Computed values

Y2Si3Ge3 [C2/m, monoclinic], (2,2) superlattice; PET-OMAD-S (machine-learned potential); bulk modulus K: 86 GPa
Pd2NiPtSi2 [Pmm2], 3 + 3 superlattice; MACE-MPA-0 (machine-learned potential); ΔEf: -0.64 eV per atom